DFT results

r2SCAN+rVV10 predicts that the PbPr2Se4 (112) surface [I-42d, #122] has a surface energy γ of 0.68 J m-2.
r2SCAN+rVV10 predicts that the ordered Sn0.5Si0.5Te (111) surface [Pm, #6] has a surface energy γ of 0.34 J m-2.
r2SCAN+rVV10 gives the TiFeCoAl (331) surface [F-43m, #216] (without spin polarization) (remark: may be polar) a surface energy γ of 3.56 J m-2.
r²SCAN predicts that the Na2Pd6P (311) surface [Fm-3m, #225] has a surface energy γ of 1.33 J m-2.
r2SCAN+rVV10 predicts that the Li2ZnS2 (10-12) surface [P3m1, #156] has a surface energy γ of 0.52 J m-2.
r2SCAN+rVV10 predicts that the ordered Mg0.25Hg0.75Se (210) surface [P-43m, #215] has a surface energy γ of 0.37 J m-2.
r²SCAN gives the Gd7Ni2Te2 (011) surface [Imm2, #44] a surface energy γ of 0.72 J m-2.
r²SCAN gives the K4CdP2 (10-17) surface [R-3m, #166] (remark: perhaps lowered by a distortion) a surface energy γ of 0.28 J m-2.
r²SCAN predicts that the Li4CoTeO6 (110) surface [C2, #5] (remark: may be polar) has a surface energy γ of 0.94 J m-2.
GGA-PBEsol gives the V2AlN (10-12) surface [P63/mmc, #194] a surface energy γ of 2.38 J m-2.
r²SCAN gives the (010) surface of Mg3MoN4 [Pmn21] a surface energy γ of 1.22 J m-2.
GGA-PBEsol predicts that the Zr5AlSn2 (321) surface [I4/mcm, #140] has a surface energy γ of 1.81 J m-2.